Compound, Symmetry, Functional, N(E) within ~0.2 eV of EF [states/eV per atom], Relative total energy (Pnma phase taken as zero) [meV per atom]
PtSi, "Pm-3m, No. 221", PBE, 0.353, 455.6